Simulation summary

Mn₅CoZnN₇(100) slab (space group Cm, monoclinic)
functional: DFT-r2SCAN
surface energy per unit area: 1.27 J m⁻²

FePt2SbO8 (space group P2), (100) surface
functional: r²SCAN+U
surface energy per unit area: 1.95 J m⁻²

Ga₈Cu₂La(116) slab (space group I4/mmm, tetragonal)
functional: DFT-r2SCAN
surface energy per unit area: 0.95 J m⁻²

pyrochlore cadmium niobate(111) slab
functional: DFT-r2SCAN
surface energy per unit area: 1.23 J m⁻²

SnAlTa₆(201) slab (space group Pm3̄, cubic)
functional: DFT-PBEsol
surface energy per unit area: 2.34 J m⁻²

Co4Sn3Sb6S3 (space group R-3), (10-11) surface, no spin
functional: DFT-r2SCAN
remark: may be polar
surface energy per unit area: 0.81 J m⁻²

RbSbF₄(111) slab (space group Ama2, orthorhombic)
functional: DFT-r2SCAN
surface energy per unit area: 0.16 J m⁻²

ZnNa₄O₃(112̄) slab (space group Cc, monoclinic)
functional: DFT-r2SCAN
remark: may be polar
surface energy per unit area: 0.62 J m⁻²